Computed values

- melt-quenched amorphous SiO2-La2O3 (molar ratio 94.7:5.3): r2SCAN (remark: a learned potential made the glass) static dielectric constant 5.958
- melt-quenched amorphous SnO2-SiO2-Ga2O3 (molar ratio 73.3:22:4.7): r2SCAN+rVV10 (remark: a learned potential made the glass) Cahill-Pohl minimum thermal conductivity at 300 K 0.93 W/(m K), Cahill-Pohl minimum thermal conductivity at high temperature 1.0 W/(m K), longitudinal speed of sound 4.94 km/s, transverse speed of sound 2.66 km/s
- amorphous As39Se61: r2SCAN+rVV10 (remark: a learned potential made the glass) density 4.41 g/cm³
- melt-quenched amorphous Ge44Te36As20: r2SCAN+rVV10 (remark: a learned potential made the glass; this method failed its lab check; its conductivities tend to be low) Allen-Feldman thermal conductivity (100 K) 0.156 W/(m K), Allen-Feldman thermal conductivity (150 K) 0.165 W/(m K), Allen-Feldman thermal conductivity (200 K) 0.169 W/(m K), Allen-Feldman thermal conductivity (250 K) 0.170 W/(m K), Allen-Feldman thermal conductivity (400 K) 0.172 W/(m K), Allen-Feldman thermal conductivity (500 K) 0.173 W/(m K)
- amorphous Si3N4, electrons trapped by the film itself, mean over sites: r2SCAN (remark: the same calculation in HSE06 failed its lab check in oxides; a learned potential made the glass) transition level above valence band (0/-1) 2.34 eV, transition level above valence band (-1/-2) 2.45 eV, transition level above valence band (0/-2) 2.39 eV
- melt-quenched amorphous SiO2-B2O3 (molar ratio 88.9:11.1): r2SCAN+rVV10 (remark: a learned potential made the glass; the cells have voids) mean Born charge (B) 2.17 e, mean Born charge (O) -1.58 e, mean Born charge (Si) 3.21 e
- melt-quenched amorphous Si0.37Al0.36Sc0.27O1.12N0.37: HSE06 (remark: a learned potential made the glass) computed gap with tail states 4.489 eV
- melt-quenched amorphous Al2O3-ZrO2 (molar ratio 69.5:30.5): r2SCAN (remark: a learned potential made the glass) static dielectric constant 12.159
- melt-quenched amorphous Te53Si37Ge10: r2SCAN+rVV10 (remark: a learned potential made the glass; this method failed its lab check; its conductivities tend to be low) Allen-Feldman thermal conductivity at 300 K 0.130 W/(m K), thermal diffusivity at 300 K 0.112 mm²/s
- melt-quenched amorphous Si0.66Ca0.34O1.49N0.11: r2SCAN+rVV10 (remark: a learned potential made the glass) harmonic heat capacity (100 K) 0.282 J/(g K), harmonic heat capacity (150 K) 0.433 J/(g K), harmonic heat capacity (200 K) 0.553 J/(g K), harmonic heat capacity (250 K) 0.650 J/(g K), harmonic heat capacity (300 K) 0.728 J/(g K), harmonic heat capacity (400 K) 0.845 J/(g K)
- melt-quenched amorphous In2O3-ZnO-SiO2-SnO2 (molar ratio 37:46.6:8.2:8.2): r2SCAN+rVV10 (remark: a learned potential made the glass) harmonic heat capacity (500 K) 0.468 J/(g K), harmonic heat capacity (600 K) 0.481 J/(g K)
- melt-quenched amorphous Al0.95La0.05O0.6N0.6: r2SCAN+rVV10 (remark: a learned potential made the glass) density 3.38 g/cm³
- melt-quenched amorphous O66.67Ti33.33: r2SCAN+rVV10 (remark: a learned potential made the glass) mean Born charge (O) -2.70 e, mean Born charge (Ti) 5.39 e
- melt-quenched amorphous Al0.78Si0.22O0.64N0.64: r2SCAN+rVV10 (remark: a learned potential made the glass) density 3.10 g/cm³
- melt-quenched amorphous Si0.57H0.43 (ρ = 1.769 g/cm³): r2SCAN+rVV10 (remark: a learned potential made the glass) pressure 1.5 GPa
- melt-quenched amorphous In2O3-ZnO (40 mol% ZnO, balance In2O3): r2SCAN+rVV10 (remark: a learned potential made the glass) Cahill-Pohl minimum thermal conductivity at 300 K 0.88 W/(m K), Cahill-Pohl minimum thermal conductivity at high temperature 0.98 W/(m K), longitudinal speed of sound 4.94 km/s, transverse speed of sound 2.45 km/s